Simulation summary

Q: What does r2SCAN+rVV10 give for the reaction SiH3(NiPr2) → SiH3* + NiPr2* (dissociative adsorption) on bare anatase TiO2(101) (1.16 nm² cell)?
A: The change in the cell's outward dipole with the products adsorbed, from the surface before the step is 0.50 e Å.